rhombohedral I6Rb4Sr (space group R-3c) by DFT (r2SCAN) -> modulus of rigidity (G) 6 GPa, Young's modulus 14 GPa
rhombohedral Co4MgTi3 (space group R-3m), (11-20)-oriented surface by RPBE (remark: on (11−20), next to Co, Mg and Ti) -> dissociation barrier of adsorbed N2 (RPBE) 0.68 eV, RPBE energy of N2 fragments coadsorbed on neighboring sites -1.19 eV
triclinic O48SrV16Zn15 (space group P1) by r2SCAN+U -> mean atomic volume 10.8 Å3/atom
orthorhombic Ge2NiY (space group Cmcm) by DFT-PBEsol -> density 7.05 g/cm^3, energy above the convex hull of competing phases -9 meV atom⁻¹, total density of states (TDOS) at E_F 0.40 per eV per atom
monoclinic ordered GeTe0.5Se0.5 (space group Pm) by r2SCAN+rVV10 -> E_form of the lowest-energy stoichiometric antisite pair 0.94 eV
trigonal Ge2O6Pb (space group P-31m) by a search for hops corrected in HSE06 (with a learned potential, which alone relaxed some or all structures) -> O vacancy migration barrier along the lowest-energy path (HSE06) 1.44 eV
Ga2Te3 (space group Imm2) by DFT (r2SCAN) -> density 5.37 g/cm^3, energy above the convex hull of competing phases 10 meV atom⁻¹, crystal binding energy relative to isolated atoms 2.88 eV per atom; vs observed: Ga2Te3 (F-43m): cohesive energy = 3.04 eV per atom (heats of formation); Ga2Te3 (zinc blende, F-43m): density = 5.57 g/cm³
CaTiO3 (space group R3c) by DFT (r2SCAN) -> magnetic moment 0.00 Bohr magnetons per atom
SrCa7Zr12O32 (space group Cm) by DFT (r2SCAN) -> modulus of rigidity (G) 51 GPa, Young's modulus 135 GPa
AuBi (space group P63/mmc) by HSE06 with spin-orbit coupling -> SOC-induced band gap narrowing (HSE06) 0.00 eV
cubic OTiZr3 (space group Pm-3m) by DFT (r2SCAN) -> modulus of rigidity (G) 75 GPa, Young's modulus 190 GPa
GdBiO3 (space group R-3) by HSE06 (on a learned potential's structures, which DFT didn't relax again where its forces were small, with any size correction from that potential's own relaxations, and in HSE06's lattice) -> copper interstitial migration energy along the most favorable pathway (HSE06) 0.74 eV
Ca2ZnN (space group Cmcm) by DFT (r2SCAN) -> E_form -0.67 eV per atom
triclinic Ag2CdSSe3Sn (space group P1), elements: metals by DFT (r2SCAN) -> E_form of the lowest-energy stoichiometric antisite pair 0.22 eV
monoclinic B2Ni5 (space group C2/c), (30-1)-oriented surface, NM calculation by RPBE -> specific surface energy 2.17 J/m2
double perovskite La2LiMoO6, (011)-oriented surface by r2SCAN+U -> ΔE_H* (anion site) -0.62 eV
Ca3Ga11 (space group Immm) by DFT (r2SCAN) -> mean atomic volume 19.6 Å3/atom
Mg2HgTe3 (space group Cc) by DD-r2SCANH with spin-orbit coupling -> calculated E_g 2.15 eV
hexagonal GaSc3 (space group P63/mmc) by DFT-PBEsol (remark: the magnetic order is undecided) -> magnetic moment 0.25 Bohr magnetons per atom
monoclinic CdCuGaS3 (space group Cm), nitrogen incorporated on the sulfur sublattice (NS) by the study of a defect (r2SCAN, along one configuration coordinate) -> full width at half maximum of the defect emission at 300 K 0.16 eV
cubic As4SiSr4 (space group P-43n), (210)-oriented surface by r2SCAN+rVV10 (remark: may be polar) -> specific surface energy 0.87 J/m2
tetragonal germanium(IV) sulfide (space group I-42d), cobalt interstitial (Co_{i}) by the study of a defect (r2SCAN, against HSE06's band edges) -> ΔH_f of the defect at E_F = E_VBM + E_g/2 in its most favorable growth limit 1.06 eV, formation energy of the interstitial with the Fermi level at midgap, referenced to the pure element 0.45 eV
rhombohedral ordered Ga0.5Al0.5Sb0.5As0.5 (space group R3m) by hybrid DFT (HSE06) -> calculated E_g 0.22 eV
orthorhombic indium(I) tetrafluoroborate (space group Pnma), (403)-oriented surface by r2SCAN+rVV10 -> specific surface energy 0.20 J/m2
clinopyroxene CaGe2MgO6 by a search for surface states (r2SCAN) (remark: may differ on a face or cut of like energy) -> calculated extent of unoccupied surface states into the band gap 0.00 eV, calculated band gap narrowing due to occupied surface states 0.31 eV, calculated combined extension of occupied and unoccupied surface states into the gap 0.31 eV
rhombohedral Nb3O6Ti (space group R-3), (10-11)-oriented surface by DFT (r2SCAN) -> adsorption energy of CO at a cation site -0.64 eV
monoclinic AgKS3Zr (space group P21/m) by DFT (r2SCAN) -> bulk elastic modulus 36 GPa
Mn2Ni (space group Pnma) by r2SCAN+rVV10 -> bulk elastic modulus 121 GPa
rhombohedral ordered SnTe0.8Se0.2 (space group R-3m), (10-17)-oriented surface by r2SCAN+rVV10 -> specific surface energy 0.37 J/m2
tetragonal ordered In0.5Ga0.5Te (space group I4/mcm) by DFT-PBEsol -> bulk elastic modulus 29 GPa
α-Ta2C (space group P-3m1), (01-11) surface by r2SCAN+rVV10 -> workfunction 4.55 eV
trigonal zirconium(IV) selenide (space group P-3m1), niobium incorporated on the zirconium sublattice (NbZr) by the study of a defect in HSE06 (with r2SCAN+rVV10's lattice and size correction) -> donor level below the CBM (HSE06) 0.51 eV, HSE06 acceptor ionisation energy of the defect, measured from the top of the valence band 0.89 eV, HSE06 ionization energy of the deepest defect level, measured from the nearer band edge 0.47 eV